Compound & Symmetry & System & Functional & Remark & Substitutional energy [eV] \\
\hline
β-GaTe & - & Ta substituting for Te ($\mathrm{Ta_{Te}}$), site fraction 1/16 & vdW-DF3-opt1 & doubtful: it includes the strain energy of another functional's geometry & 4.11 \\
calcium titanate-type MgAl$_2$O$_4$ & - & Zr substituting for Mg ($\mathrm{Zr_{Mg}}$), site fraction 1/6 & GGA-PBEsol & - & 3.98 \\
A15 Mo$_3$Al & - & Pd substituting for Al ($\mathrm{Pd_{Al}}$), site fraction 1/8 & PET-OMAD-S (machine-learned potential) & - & 1.12 \\
Co$_5$Ni$_2$Ge$_4$ & P3m1, #156 & Pt substituting for Co ($\mathrm{Pt_{Co}}$) (next to 7 Co, 6 Ge and 1 Ni), site fraction 1/15 & MACE-MPA-0 (machine-learned potential) & - & -0.19 \\
FeIr$_7$ & I4/mmm, #139 & Mn substituting for Fe ($\mathrm{Mn_{Fe}}$), site fraction 1/4 & r²SCAN & doubtful: it includes the strain energy of another functional's geometry & -0.68 \\
RuCo$_2$PtAl$_4$ & C2/m, #12 & Ni substituting for Co ($\mathrm{Ni_{Co}}$), site fraction 1/8 & r²SCAN & - & -0.21 \\
Pb$_3$SnSe$_2$Te$_2$ & P4mm, #99 & In substituting for Sn ($\mathrm{In_{Sn}}$), site fraction 1/4 & r2SCAN+rVV10 & - & 0.00 \\
ZrSe3 & P21/m & Ge substituting for Se (site 2 of 3), 1 in 24 & rVV10 & - & 0.74 \\